Relaxed structures from a DFT study of interstitial H in amorphous In-Sc oxide (In:Sc = 5:1)

They can include metastable forms and reference structures, such as a clean host or a free molecule. Learned potentials proposed many of the starting structures, and made any amorphous part.

A periodic cell (HIn50O90Sc10, charge -1), relaxed in r2SCAN:
151
Lattice="12.5351 0 0 0 12.5351 0 0 0 12.5351" pbc="T T T"
O 6.755 10.075 0.035
In 9.047 1.301 0.124
Sc 10.483 4.16 0.125
Sc 11.139 10.572 0.056
O 9.281 11.693 0.061
In 5.426 11.987 0.053
O 6.965 0.885 0.244
O 5.724 4.573 0.225
O 12.087 8.717 0.185
O 8.44 3.497 0.322
Sc 7.599 5.378 0.389
H 2.189 9.527 0.422
In 1.104 4.447 0.475
O 1.481 1.239 0.591
Sc 10.206 7.459 0.598
O 2.445 8.573 0.578
In 4.694 9.151 0.646
In 5.857 2.547 0.718
O 4.268 1.126 0.834
O 7.956 7.331 0.821
In 1.556 11.652 0.75
O 3.053 3.58 0.952
In 4.014 5.589 1.061
O 11.988 3.796 1.531
O 9.964 9.431 1.53
In 8.149 10.521 1.514
O 12.074 11.574 1.513
O 9.639 5.316 1.635
O 1.897 5.959 1.685
O 4.854 7.433 1.846
O 4.75 10.924 1.845
O 9.477 1.732 2.14
In 1.05 7.883 2.085
In 2.722 1.742 2.293
O 11.566 7.296 2.354
Sc 8.593 3.57 2.461
O 7.218 5.148 2.481
O 6.598 2.687 2.683
O 2.134 12.159 2.892
In 7.578 7.203 2.959
O 7.42 9.243 2.996
O 7.95 11.981 3.051
O 4.114 5.167 3.293
Sc 10.732 8.956 3.36
O 0.405 9.395 3.425
Sc 9.841 0.28 3.481
In 0.193 11.568 3.533
In 12.021 3.077 3.608
In 10.674 5.821 3.584
O 1.653 2.97 3.659
In 4.071 11.676 3.738
In 2.066 5.166 3.813
O 4.003 1.446 3.937
O 9.944 3.846 3.943
O 2.257 7.37 3.949
O 10.605 10.961 3.948
O 11.793 1.009 4.008
O 9.386 7.407 4.022
In 4.446 7.456 3.997
In 7.046 1.227 4.07
In 5.933 4.438 4.066
O 0.019 5.154 4.253
O 6.333 6.556 4.531
In 7.008 10.474 4.541
O 5.007 9.478 4.579
O 5.925 12.263 4.911
O 8.988 1.085 5.08
O 7.258 3.109 5.196
In 0.853 8.339 5.24
In 2.867 2.415 5.439
O 11.239 8.629 5.412
O 0.217 11.474 5.66
O 3.554 11.419 5.767
O 11.705 3.085 5.932
O 8.495 10.887 5.946
In 9.44 3.679 6.022
O 2.159 4.439 5.959
O 5.145 4.557 6.149
O 10.528 5.551 6.074
In 10.697 10.578 6.074
In 12.098 1.091 6.193
O 4.293 7.22 6.222
Sc 0.001 4.991 6.516
In 9.774 7.406 6.574
In 4.282 9.351 6.615
In 6.308 6.467 6.698
O 0.521 6.949 6.74
O 2.08 9.284 6.685
O 1.602 1.228 6.789
O 7.729 7.978 6.796
O 4.308 1.933 6.939
In 5.08 12.459 6.941
In 1.864 11.462 6.959
In 8.681 0.44 7.075
In 6.356 3.185 7.171
O 7.819 4.952 7.169
In 3.545 5.387 7.286
O 10.82 12.356 7.251
O 5.889 10.601 7.478
O 9.284 2.408 7.669
O 10.051 9.29 7.697
In 7.87 9.864 7.735
O 6.7 1.139 7.752
In 1.242 8.227 8.327
O 3.435 12.037 8.445
In 2.858 1.637 8.533
O 0.04 4.706 8.577
O 8.602 11.636 8.613
O 5.243 5.965 8.696
O 2.446 6.494 8.74
O 4.359 8.982 8.678
O 0.799 10.798 8.664
O 3.243 3.698 8.847
O 9.703 6.731 8.779
In 8.223 5.232 9.228
In 11.59 11.775 9.241
O 6.772 3.537 9.299
O 11.915 1.291 9.375
In 10.142 2.32 9.598
O 12.15 7.81 9.656
In 10.204 8.651 9.666
O 7.421 9.456 9.841
In 6.645 1.487 9.942
In 1.778 4.777 9.852
In 11.337 5.769 9.865
In 3.996 7.371 9.934
Sc 5.422 10.167 9.853
O 9.836 4.25 10.163
O 2.18 8.887 10.191
In 2.251 11.162 10.288
O 2.229 0.862 10.382
O 8.641 1.15 10.518
In 5.314 4.603 10.463
O 10.432 10.6 10.457
O 6.266 12.034 10.455
In 8.364 11.39 10.644
O 7.256 6.043 10.942
O 5.03 2.488 11.036
O 1.293 3.241 11.257
O 3.685 5.685 11.296
O 5.286 8.332 11.284
O 0.148 11.736 11.313
In 0.185 1.367 11.374
O 0.813 5.856 11.377
In 0.875 7.913 11.43
O 4.085 10.788 11.396
Sc 7.369 8.159 11.511
O 9.382 8.381 11.507
In 3.092 2.125 11.841
O 10.848 2.228 11.849
O 10.785 5.976 11.901

A periodic cell (HIn50O90Sc10, charge -1), relaxed in HSE06:
151
Lattice="12.5351 0 0 0 12.5351 0 0 0 12.5351" pbc="T T T"
Sc 11.071 10.686 0.012
O 9.199 11.696 0.047
In 9.012 1.31 0.123
Sc 10.468 4.197 0.067
O 6.725 10.051 0.072
In 5.433 11.986 0.078
O 6.935 0.903 0.27
O 8.443 3.501 0.344
O 5.731 4.555 0.294
Sc 7.595 5.386 0.422
H 2.084 9.556 0.419
In 1.103 4.475 0.52
Sc 10.244 7.558 0.46
O 1.427 1.3 0.596
O 2.333 8.617 0.594
In 4.666 9.166 0.632
In 1.444 11.718 0.636
O 4.237 1.122 0.821
In 5.819 2.537 0.755
O 7.905 7.339 0.817
O 3.041 3.573 0.959
In 4.023 5.565 1.082
O 9.625 5.35 1.541
O 9.944 9.416 1.529
In 8.129 10.463 1.532
O 11.955 3.909 1.583
O 12.072 11.508 1.563
O 1.953 5.915 1.77
O 4.713 7.461 1.842
O 4.738 10.917 1.856
O 9.447 1.695 2.154
O 11.708 7.359 2.172
In 1.224 7.836 2.219
In 2.679 1.713 2.281
Sc 8.614 3.547 2.459
O 7.274 5.134 2.513
O 6.604 2.672 2.707
O 2.12 12.111 2.822
In 7.703 7.175 2.982
O 7.964 11.936 3.046
O 7.449 9.198 3.053
O 4.161 5.149 3.322
In 10.834 5.781 3.269
Sc 10.812 8.938 3.314
Sc 9.863 0.227 3.464
O 0.466 9.36 3.471
In 0.227 11.542 3.553
O 1.644 2.958 3.665
In 12.032 3.062 3.66
In 4.039 11.682 3.734
O 3.925 1.394 3.927
O 9.99 3.904 3.917
In 2.118 5.132 3.875
O 9.561 7.314 3.905
O 11.797 0.986 4.015
O 2.306 7.347 4.041
In 4.503 7.448 4.006
O 10.638 10.922 3.957
In 7.096 1.201 4.054
In 5.984 4.441 4.081
O 0.042 5.183 4.266
O 6.386 6.559 4.52
In 6.992 10.469 4.547
O 5.008 9.464 4.6
O 5.916 12.273 4.879
O 8.995 1.02 5.056
O 7.332 3.115 5.184
In 0.858 8.339 5.296
In 2.845 2.363 5.446
O 11.245 8.617 5.411
O 0.232 11.457 5.683
O 3.532 11.402 5.771
O 11.731 3.058 5.915
O 8.487 10.858 5.937
In 9.472 3.719 6.004
O 2.21 4.401 5.962
In 10.685 10.559 6.075
In 12.088 1.06 6.202
O 5.205 4.531 6.159
O 4.339 7.199 6.232
O 10.566 5.504 6.29
Sc 0.002 4.982 6.534
In 9.822 7.387 6.6
In 4.278 9.332 6.622
In 6.334 6.469 6.692
O 0.561 6.922 6.745
O 1.583 1.204 6.807
O 7.774 7.957 6.778
O 2.062 9.286 6.753
O 4.273 1.9 6.93
In 5.075 12.452 6.92
In 1.866 11.459 7.01
In 8.675 0.429 7.052
In 6.444 3.19 7.167
O 7.822 4.965 7.189
In 3.602 5.314 7.309
O 10.814 12.335 7.26
O 5.882 10.588 7.438
O 9.259 2.406 7.614
O 6.683 1.151 7.733
O 10.049 9.28 7.693
In 7.867 9.842 7.727
In 1.301 8.132 8.346
In 2.853 1.624 8.536
O 3.479 12.041 8.477
O 0.076 4.725 8.608
O 8.514 11.646 8.579
O 5.278 5.944 8.701
O 2.51 6.448 8.736
O 4.367 8.965 8.681
O 3.194 3.675 8.847
O 9.672 6.764 8.806
O 0.84 10.962 8.779
In 8.195 5.273 9.235
O 11.852 1.383 9.35
O 6.778 3.525 9.303
In 11.587 11.858 9.296
In 10.059 2.342 9.565
O 12.169 7.771 9.601
In 10.261 8.67 9.668
In 11.298 5.768 9.792
O 7.357 9.479 9.834
Sc 5.415 10.191 9.822
In 6.61 1.49 9.933
In 1.793 4.8 9.893
In 4.029 7.347 9.931
O 9.8 4.266 10.133
O 2.176 8.853 10.188
In 2.318 11.165 10.346
O 2.195 0.886 10.39
O 10.361 10.624 10.387
O 8.606 1.165 10.514
In 5.36 4.601 10.496
O 6.251 12.055 10.471
In 8.332 11.401 10.607
O 5.016 2.503 11.046
O 7.218 6.006 10.96
In 0.127 1.489 11.35
O 1.275 3.288 11.29
O 3.743 5.665 11.298
O 5.257 8.312 11.302
In 0.833 7.938 11.432
O 9.292 8.345 11.42
O 4.146 10.755 11.417
O 12.341 11.962 11.402
O 0.943 5.905 11.465
Sc 7.313 8.163 11.517
In 3.069 2.139 11.844
O 10.853 5.989 11.833
O 10.791 2.287 11.864
O 11.866 8.834 12.392

A periodic cell (HIn50O90Sc10, charge -1), relaxed in r2SCAN:
151
Lattice="12.5351 0 0 0 12.5351 0 0 0 12.5351" pbc="T T T"
Sc 11.179 10.647 0.013
Sc 10.31 4.241 0.107
In 5.397 11.989 0.089
O 6.974 0.849 0.245
In 9.057 1.356 0.183
O 9.444 11.8 0.198
O 5.69 4.502 0.258
In 0.837 4.642 0.434
Sc 7.483 5.433 0.385
Sc 10.509 7.465 0.388
In 4.078 9.289 0.545
O 1.468 1.151 0.568
O 8.381 3.447 0.612
O 1.932 9.162 0.639
In 5.892 2.518 0.734
In 1.649 11.529 0.705
O 4.265 1.157 0.86
O 2.92 3.57 0.929
O 7.216 7.378 0.873
In 3.892 5.517 0.954
O 9.594 5.815 1.312
O 10.038 9.294 1.394
In 8.269 10.488 1.564
O 12.257 11.304 1.554
O 11.795 4.057 1.731
O 4.148 7.556 1.72
O 1.849 5.843 1.833
O 4.854 10.828 1.827
O 11.865 7.393 2.054
In 1.412 7.878 2.201
O 9.415 1.647 2.267
In 2.701 1.703 2.262
O 7.356 5.091 2.508
Sc 8.491 3.416 2.679
O 6.471 2.611 2.756
O 2.223 11.955 2.769
In 7.865 7.134 2.901
In 10.982 5.734 3.071
O 7.935 11.905 3.086
O 4.186 5.184 3.233
O 7.863 9.19 3.166
Sc 10.832 8.86 3.283
Sc 9.859 0.188 3.521
O 0.47 9.305 3.529
In 0.27 11.47 3.539
O 1.655 2.896 3.672
In 12.03 3.04 3.681
In 4.126 11.592 3.734
In 2.139 5.107 3.843
O 3.936 1.292 3.926
O 10.027 3.977 3.903
O 9.715 7.201 3.869
In 4.505 7.44 3.87
O 10.63 10.848 3.912
O 11.832 0.937 3.964
In 5.972 4.443 4.027
In 7.07 1.149 4.07
O 2.35 7.336 4.07
O 0.084 5.164 4.314
O 6.42 6.628 4.382
O 5.076 9.476 4.517
In 7.094 10.415 4.584
O 5.948 12.205 4.935
O 7.503 3.188 5.043
O 8.958 0.974 5.07
In 0.884 8.293 5.313
In 2.887 2.315 5.424
O 11.254 8.563 5.483
O 0.243 11.437 5.638
O 3.554 11.347 5.788
O 11.744 3.018 5.913
O 2.312 4.349 5.944
In 9.58 3.796 6.007
In 12.146 1.016 6.144
O 5.302 4.433 6.082
O 4.392 7.171 6.109
In 10.717 10.505 6.056
O 8.523 10.859 6.054
Sc 0.151 4.933 6.531
O 10.723 5.487 6.501
In 6.426 6.508 6.514
In 4.291 9.292 6.546
O 0.761 6.838 6.732
In 9.924 7.361 6.745
O 1.611 1.189 6.811
O 7.878 7.994 6.787
O 2.094 9.275 6.768
In 5.072 12.439 6.922
O 4.262 1.854 6.954
In 1.846 11.424 7
In 8.653 0.43 7.08
In 6.721 3.224 7.133
O 7.919 5.065 7.143
O 10.738 12.375 7.083
In 3.698 5.332 7.229
O 5.938 10.604 7.49
O 9.075 2.475 7.569
O 6.681 1.128 7.751
O 10.179 9.308 7.887
In 8.005 9.84 7.853
In 1.432 8.027 8.361
In 2.882 1.682 8.533
O 5.498 5.849 8.459
O 3.466 11.919 8.54
O 0.396 4.665 8.562
O 4.474 8.807 8.569
O 0.536 11.158 8.607
O 2.792 6.493 8.785
O 8.741 11.707 8.759
O 9.676 6.684 8.896
O 3.394 3.728 8.96
In 11.114 11.764 9.106
In 7.849 5.587 9.242
O 6.861 3.548 9.326
O 11.565 1.195 9.539
In 10.052 2.671 9.555
In 11.261 5.382 9.615
O 12.298 7.471 9.565
Sc 5.344 10.272 9.564
O 7.274 9.534 9.813
In 6.662 1.452 9.945
In 4.566 7.222 9.898
In 10.474 8.514 9.891
In 1.933 4.947 9.998
O 2.097 9.17 10.043
In 2.011 11.307 10.153
O 2.09 1.006 10.306
In 5.165 4.316 10.287
O 6.061 12.034 10.478
O 8.639 1.283 10.563
O 10.295 10.533 10.566
O 6.627 6.505 10.739
In 8.254 11.374 10.819
O 4.981 2.331 11.003
O 8.824 5.19 11.235
O 3.899 5.636 11.201
H 9.079 6.153 11.23
O 1.186 3.364 11.299
O 5.039 8.838 11.271
In 0.094 1.401 11.354
O 9.17 7.866 11.429
In 1.012 8.101 11.411
O 0.291 11.681 11.487
Sc 7.154 8.322 11.61
O 1.511 6.171 11.678
O 11.42 5.665 11.8
In 3.002 2.139 11.869
O 11.729 8.774 11.95
O 3.385 11.211 11.937
O 10.858 2.348 12.055
O 7.077 10.346 12.425

A periodic cell (HIn50O90Sc10, charge -1), relaxed in HSE06:
151
Lattice="12.5351 0 0 0 12.5351 0 0 0 12.5351" pbc="T T T"
Sc 11.189 10.653 0.004
Sc 10.344 4.234 0.123
In 5.392 11.999 0.094
In 9.045 1.355 0.202
O 9.446 11.804 0.186
O 6.952 0.879 0.268
O 5.729 4.526 0.419
In 0.872 4.661 0.422
Sc 10.521 7.478 0.39
Sc 7.538 5.385 0.505
O 1.474 1.158 0.569
O 1.956 9.133 0.642
In 4.087 9.286 0.555
O 8.444 3.446 0.677
In 1.654 11.54 0.704
O 4.254 1.171 0.846
In 5.861 2.531 0.758
O 2.926 3.577 0.918
O 7.253 7.341 0.858
In 3.924 5.518 0.957
O 9.644 5.821 1.298
O 10.047 9.302 1.406
In 8.278 10.483 1.556
O 12.273 11.279 1.553
O 11.838 4.066 1.717
O 4.191 7.555 1.728
O 1.881 5.858 1.818
O 4.825 10.847 1.823
O 11.887 7.395 2.05
In 2.694 1.714 2.247
In 1.419 7.88 2.205
O 9.385 1.602 2.296
O 7.453 5.09 2.594
Sc 8.509 3.372 2.743
O 6.465 2.607 2.789
O 2.207 11.942 2.767
In 7.859 7.161 2.915
In 10.987 5.738 3.057
O 7.765 9.2 3.125
O 7.939 11.884 3.086
O 4.195 5.189 3.256
Sc 10.87 8.859 3.276
Sc 9.852 0.165 3.544
O 0.479 9.295 3.545
In 0.267 11.461 3.536
O 1.658 2.904 3.66
In 12.051 3.046 3.672
In 4.098 11.598 3.738
In 2.144 5.112 3.824
O 9.728 7.232 3.813
O 3.891 1.279 3.915
O 10.074 3.966 3.888
In 4.507 7.444 3.876
O 10.63 10.837 3.918
O 11.819 0.939 3.959
In 5.992 4.456 4.029
In 7.07 1.12 4.051
O 2.353 7.338 4.066
O 0.093 5.169 4.299
O 6.417 6.64 4.391
O 5.068 9.47 4.548
In 7.073 10.417 4.574
O 5.927 12.205 4.919
O 7.571 3.215 5.032
O 8.917 0.935 5.078
In 0.888 8.287 5.321
In 2.871 2.309 5.416
O 11.252 8.559 5.498
O 0.234 11.433 5.627
O 3.544 11.336 5.79
O 11.749 3.015 5.906
O 2.311 4.35 5.922
In 9.605 3.795 5.996
O 8.502 10.825 6.049
In 12.128 1.008 6.122
O 5.326 4.404 6.063
O 4.403 7.17 6.115
In 10.699 10.492 6.055
Sc 0.135 4.945 6.514
O 10.71 5.501 6.464
In 6.424 6.493 6.524
In 4.289 9.292 6.567
O 0.77 6.834 6.728
O 1.577 1.189 6.78
In 9.922 7.364 6.783
O 7.873 7.97 6.833
O 2.089 9.265 6.78
O 4.212 1.818 6.949
In 5.057 12.438 6.917
In 1.829 11.412 6.99
In 8.643 0.432 7.088
In 6.772 3.233 7.115
O 10.728 12.366 7.065
O 7.915 5.082 7.178
In 3.675 5.348 7.179
O 5.92 10.623 7.514
O 9.085 2.475 7.551
O 6.67 1.142 7.736
O 10.16 9.302 7.893
In 7.994 9.84 7.856
O 5.406 5.762 8.419
In 1.435 8.01 8.368
In 2.821 1.639 8.508
O 3.411 11.937 8.524
O 0.354 4.686 8.553
O 4.507 8.794 8.581
O 0.527 11.205 8.604
O 2.787 6.48 8.783
O 8.744 11.716 8.754
O 3.304 3.686 8.922
O 9.71 6.673 8.909
In 11.11 11.783 9.096
O 6.861 3.535 9.304
In 7.889 5.572 9.263
O 11.532 1.2 9.568
In 10.027 2.67 9.564
In 11.25 5.374 9.642
O 12.304 7.489 9.572
Sc 5.367 10.257 9.593
O 7.293 9.579 9.825
In 6.647 1.453 9.945
In 4.601 7.199 9.889
In 10.489 8.522 9.894
In 1.901 4.944 9.97
O 2.064 9.19 10.031
In 5.071 4.257 10.089
In 1.993 11.316 10.155
O 2.076 1.017 10.313
O 6.655 6.659 10.549
O 6.046 12.046 10.491
O 8.612 1.29 10.578
O 10.314 10.543 10.553
In 8.265 11.381 10.817
O 4.975 2.36 10.996
O 3.982 5.592 11.183
O 1.183 3.373 11.299
O 8.777 5.218 11.279
H 9.039 6.175 11.275
O 5.044 8.841 11.287
In 0.085 1.409 11.365
O 9.198 7.892 11.43
In 1.024 8.1 11.408
O 0.293 11.699 11.502
O 1.552 6.173 11.648
Sc 7.176 8.321 11.603
O 11.439 5.654 11.788
In 2.995 2.152 11.858
O 3.368 11.217 11.941
O 11.753 8.782 11.966
O 10.855 2.326 12.091
O 7.089 10.36 12.425
